Simulation summary

1. RbSb4F13 (I4/m): HSE06 optical permittivity ε_opt 2.57, optical refractive index 1.60, Δn 0.033, reflectivity below the band gap 0.054, electronic contribution to the polarizability 23.3 Å³ per formula unit